Simulation summary

r2SCAN gives the (100) surface of Rh3In3Ge4 (Im-3m) a surface energy per unit area of 1.15 J m⁻².
PBEsol predicts that a (116)-oriented MgPdAs surface (I4/mmm) has a surface energy per unit area of 0.94 J m⁻².
r2SCAN gives a (100)-oriented PaRu3B surface (Pm-3m) a surface energy per unit area of 2.36 J m⁻².
r2SCAN predicts that a (131)-oriented Sc3Os2IrGe2B surface (Amm2) has a surface energy per unit area of 2.01 J m⁻².
r2SCAN+rVV10 predicts that a (22-1)-oriented InAs2Se6 surface (C2/c) has a surface energy per unit area of 0.22 J m⁻².
r2SCAN gives the (001) surface of TaNbZn4Ga2 (P4/mmm) a surface energy per unit area of 1.78 J m⁻².
r2SCAN predicts that a (102)-oriented InNbO2F surface (P4/mmm) has a surface energy per unit area of 0.16 J m⁻².
PBEsol predicts that a (001)-oriented tetragonal chromium monoboride surface (spin-restricted) has a surface energy per unit area of 3.67 J m⁻².
r2SCAN gives the (211) surface of MgCu3 (Pm-3m) a surface energy per unit area of 1.38 J m⁻².
r2SCAN predicts that a (120)-oriented Pd2B surface (Pnnm) has a surface energy per unit area of 1.59 J m⁻².
r2SCAN+rVV10 predicts that the (211) surface of (BF3)(CF4)2(ClO2F) (P1) has a surface energy per unit area of 0.09 J m⁻².
r2SCAN gives the (11-21) surface of Fe7Co2 (P-3m1) a surface energy per unit area of 2.79 J m⁻².
r2SCAN gives a (10-10)-oriented LuBi3O6 surface (P31c) (remark: perhaps lowered by a distortion) a surface energy per unit area of 0.49 J m⁻².
r2SCAN+rVV10 predicts that the (3-1-21) surface of TlCu3In6GeTe13 (R3) (remark: may be polar) has a surface energy per unit area of 0.48 J m⁻².
r2SCAN gives a (112)-oriented TaCuSi surface (P4/nmm) a surface energy per unit area of 2.19 J m⁻².
r2SCAN predicts that a (021)-oriented SrTi2O5 surface (Cmcm) has a surface energy per unit area of 0.79 J m⁻².